Computed values

crystal & system & functional & remark & result \\
\hline
O vacancy with added Cl near the amorphous SiO₂/amorphous InGaZnO₄ interface (model 2) & 1.7 Å into the a-SiO₂ from interface 1 & HSE06 & one site in one model; one charge is only metastable; a nearby site is lower; a lower state of another sort isn't counted; this method missed its lab check & +1/0 trap level above the valence band edge of amorphous InGaZnO₄ 3.76 eV \\
Al on Ga's site with added F near the interface of amorphous Al2O3 on amorphous InGaZnO4 & 0.4 Å into the amorphous InGaZnO4 from interface 1 & HISS & one site in one model; a metastable level in HSE06; the glass itself may hold the carrier; includes a wider rearrangement of the stack; the same calculation in HSE06 missed its lab check & +2/+1 trap level above the valence band edge of amorphous InGaZnO₄ 2.92 eV; +1/0 trap level above the valence band edge of amorphous InGaZnO₄ 2.59 eV \\